First-principles data

wurtzite AlN (P63mc), B on Al's site next to Zr on Al's site, in its lowest form at each charge; DFT-HSE06 (remark: not checked against measurements); variation in defect formation energy with Fermi level at the top of the valence band, charge state -1, isotropic volume change of -1.5%: 87 meV; variation in defect formation energy with Fermi level at the top of the valence band, charge state -1, isotropic volume change of +1.5%: -92 meV; strain-induced shift in formation energy under +2% in-plane biaxial strain on (001), q = -1, EF = E_VBM: -566 meV; ΔE_form (-1% strain, uniaxial stress ∥ [100], q = -1, EF at VBM, most stable orientation): -2 meV; ΔE_form (+1% strain, uniaxial stress ∥ [100], q = -1, EF at VBM, most stable orientation): -148 meV
zinc-blende gallium(III) arsenide (F-43m, #216), B–Ga complex (BGa–GaAs), in its lowest form at each charge; DFT-HSE06; variation in defect formation energy with Fermi level at the top of the valence band, charge state -1, isotropic volume change of -1.5%: -125 meV; variation in defect formation energy with Fermi level at the top of the valence band, charge state -1, isotropic volume change of +1.5%: 115 meV; strain-induced change in formation energy of the defect in charge state -1 with the Fermi level at the valence band maximum, most favourable orientation, (001) biaxial strain of -2%: -363 meV; strain-induced change in formation energy of the defect in charge state -1 with the Fermi level at the valence band maximum, most favourable orientation, (001) biaxial strain of +2%: -25 meV; ΔE_form (-1% strain, uniaxial stress ∥ [110], q = -1, EF at VBM, most stable orientation): -160 meV; ΔE_form (+1% strain, uniaxial stress ∥ [110], q = -1, EF at VBM, most stable orientation): -8 meV
zinc-blende cadmium telluride (F-43m, #216), Cd monovacancy (VCd), in its lowest form at each charge; DFT-HSE06 (remark: not checked against measurements); variation in defect formation energy with Fermi level at the top of the valence band, charge state -2, isotropic volume change of -1.5%: -120 meV; variation in defect formation energy with Fermi level at the top of the valence band, charge state -2, isotropic volume change of +1.5%: 97 meV; strain-induced change in formation energy of the defect in charge state -2 with the Fermi level at the valence band maximum, most favourable orientation, (001) biaxial strain of -2%: -231 meV; strain-induced change in formation energy of the defect in charge state -2 with the Fermi level at the valence band maximum, most favourable orientation, (001) biaxial strain of +2%: -101 meV; ΔE_form (-1% strain, uniaxial stress ∥ [110], q = -2, EF at VBM, most stable orientation): -107 meV; ΔE_form (+1% strain, uniaxial stress ∥ [110], q = -2, EF at VBM, most stable orientation): -24 meV
monoclinic hafnium dioxide, Mg–Sc complex (MgHf–ScHf), in its lowest form at each charge; DFT-HSE06 (remark: the supercell may bias an open shell's anisotropy; not checked against measurements); change in defect formation energy at -1.5% volumetric strain under hydrostatic deformation, charge state 0: 22 meV; change in defect formation energy at +1.5% volumetric strain under hydrostatic deformation, charge state 0: -10 meV; change in defect formation energy at -2% biaxial strain in the (001) plane for charge state 0: -29 meV; change in defect formation energy at +2% biaxial strain in the (001) plane for charge state 0: -66 meV; ΔEf (q = 0) at -1% strain under uniaxial stress along [100]: 55 meV; ΔEf (q = 0) at +1% strain under uniaxial stress along [100]: -54 meV
beta-Ga2O3 (C2/m), Ca on Ga's site next to Sn on Ga's site, in its lowest form at each charge; DFT-HSE06 (remark: the supercell may bias an open shell's anisotropy; not checked against measurements); variation in defect formation energy with Fermi level at the top of the valence band, charge state +1, isotropic volume change of -1.5%: 304 meV; variation in defect formation energy with Fermi level at the top of the valence band, charge state +1, isotropic volume change of +1.5%: -322 meV; strain-induced shift in formation energy under +2% in-plane biaxial strain on (001), q = +1, EF = E_VBM: -551 meV; ΔEf (q = +1, EF = E_VBM) at -1% strain under uniaxial stress along [100]: 63 meV; ΔEf (q = +1, EF = E_VBM) at +1% strain under uniaxial stress along [100]: -60 meV
α-Al2O3 (R-3c), interstitial Ta, in its lowest form at each charge; DFT-HSE06 (remark: the supercell may bias an open shell's anisotropy; not checked against measurements); variation in defect formation energy with Fermi level at the top of the valence band, charge state +1, isotropic volume change of -1.5%: 554 meV; variation in defect formation energy with Fermi level at the top of the valence band, charge state +1, isotropic volume change of +1.5%: -544 meV; strain-induced shift in formation energy under -2% in-plane biaxial strain on (001), q = +1, EF = E_VBM: 1198 meV; strain-induced shift in formation energy under +2% in-plane biaxial strain on (001), q = +1, EF = E_VBM: -928 meV; ΔEf (q = +1, EF = E_VBM) at -1% strain under uniaxial stress along [100]: 203 meV; ΔEf (q = +1, EF = E_VBM) at +1% strain under uniaxial stress along [100]: -173 meV
zinc-blende indium(III) phosphide, Mg–P complex (MgIn–PIn), in its lowest form at each charge; DFT-HSE06; variation in defect formation energy with Fermi level at the top of the valence band, charge state +1, isotropic volume change of -1.5%: -121 meV; variation in defect formation energy with Fermi level at the top of the valence band, charge state +1, isotropic volume change of +1.5%: 112 meV; strain-induced change in formation energy of the defect in charge state +1 with the Fermi level at the valence band maximum, most favourable orientation, (001) biaxial strain of -2%: -98 meV; strain-induced change in formation energy of the defect in charge state +1 with the Fermi level at the valence band maximum, most favourable orientation, (001) biaxial strain of +2%: 233 meV; ΔE_form (-1% strain, uniaxial stress ∥ [110], q = +1, EF at VBM, most stable orientation): 11 meV; ΔE_form (+1% strain, uniaxial stress ∥ [110], q = +1, EF at VBM, most stable orientation): 56 meV
4H-silicon carbide, Mg–F complex (Mg(Si)–Fᵢ), in its lowest form at each charge; DFT-HSE06 (remark: not checked against measurements); change in defect formation energy at -1.5% volumetric strain under hydrostatic deformation, charge state 0: 336 meV; change in defect formation energy at +1.5% volumetric strain under hydrostatic deformation, charge state 0: -330 meV; change in defect formation energy at -2% biaxial strain in the (001) plane for charge state 0: 637 meV; change in defect formation energy at +2% biaxial strain in the (001) plane for charge state 0: -666 meV; formation enthalpy change of the defect in charge state 0 with uniaxial loading along [100] to -1% strain, preferred orientation: 111 meV; formation enthalpy change of the defect in charge state 0 with uniaxial loading along [100] to +1% strain, preferred orientation: -154 meV
beta-silicon nitride, Ge–vacancy complex (GeSi–VN), in its lowest form at each charge; DFT-HSE06 (remark: the supercell may bias an open shell's anisotropy; not checked against measurements); change in defect formation energy at -1.5% volumetric strain under hydrostatic deformation, charge state 0: 20 meV; change in defect formation energy at +1.5% volumetric strain under hydrostatic deformation, charge state 0: -33 meV; change in defect formation energy at -2% biaxial strain in the (001) plane for charge state 0: -12 meV; formation enthalpy change of the defect in charge state 0 with uniaxial loading along [100] to -1% strain, preferred orientation: -77 meV; formation enthalpy change of the defect in charge state 0 with uniaxial loading along [100] to +1% strain, preferred orientation: -126 meV
HfZrO4 (Pc), C on O's site next to Ga on Hf's site, an ordered alloy, in its lowest form at each charge; DFT-HSE06 (remark: not checked against measurements); variation in defect formation energy with Fermi level at the top of the valence band, charge state +3, isotropic volume change of -1.5%: 157 meV; variation in defect formation energy with Fermi level at the top of the valence band, charge state +3, isotropic volume change of +1.5%: -173 meV; strain-induced shift in formation energy under -2% in-plane biaxial strain on (001), q = +3, EF = E_VBM: 491 meV; strain-induced shift in formation energy under +2% in-plane biaxial strain on (001), q = +3, EF = E_VBM: -509 meV; ΔEf (q = +3, EF = E_VBM) at -1% strain under uniaxial stress along [100]: 197 meV; ΔEf (q = +3, EF = E_VBM) at +1% strain under uniaxial stress along [100]: -202 meV
monoclinic ZrO2 (P21/c), Al on Zr's site next to Ge on Zr's site, in its lowest form at each charge; DFT-HSE06 (remark: not checked against measurements); variation in defect formation energy with Fermi level at the top of the valence band, charge state -3, isotropic volume change of -1.5%: 137 meV; variation in defect formation energy with Fermi level at the top of the valence band, charge state -3, isotropic volume change of +1.5%: -84 meV; strain-induced shift in formation energy under -2% in-plane biaxial strain on (001), q = -3, EF = E_VBM: 196 meV; strain-induced shift in formation energy under +2% in-plane biaxial strain on (001), q = -3, EF = E_VBM: -176 meV; ΔEf (q = -3, EF = E_VBM) at -1% strain under uniaxial stress along [100]: 166 meV; ΔEf (q = -3, EF = E_VBM) at +1% strain under uniaxial stress along [100]: -162 meV
c-silicon, Al–vacancy complex (AlSi–VSi), in its lowest form at each charge; DFT-HSE06 (remark: it may have changed its form); change in defect formation energy at -1.5% volumetric strain under hydrostatic deformation, charge state 0: -191 meV; change in defect formation energy at +1.5% volumetric strain under hydrostatic deformation, charge state 0: 104 meV; formation energy shift for q = 0 under +2% in-plane biaxial strain on (001), energetically preferred orientation: 32 meV; formation enthalpy change of the defect in charge state 0 with uniaxial loading along [110] to -1% strain, preferred orientation: -133 meV
zinc-blende ZnS (F-43m), S on Zn's site, in its lowest form at each charge; DFT-HSE06 (remark: not checked against measurements); variation in defect formation energy with Fermi level at the top of the valence band, charge state +1, isotropic volume change of -1.5%: 113 meV; variation in defect formation energy with Fermi level at the top of the valence band, charge state +1, isotropic volume change of +1.5%: -119 meV; strain-induced change in formation energy of the defect in charge state +1 with the Fermi level at the valence band maximum, most favourable orientation, (001) biaxial strain of -2%: 66 meV; strain-induced change in formation energy of the defect in charge state +1 with the Fermi level at the valence band maximum, most favourable orientation, (001) biaxial strain of +2%: -94 meV; ΔE_form (-1% strain, uniaxial stress ∥ [110], q = +1, EF at VBM, most stable orientation): 7 meV; ΔE_form (+1% strain, uniaxial stress ∥ [110], q = +1, EF at VBM, most stable orientation): -29 meV